Computed values

Q: What does PBEsol give for zinc blende chromium monophosphide?
A: The total magnetic moment per atom is 1.12 μB/atom.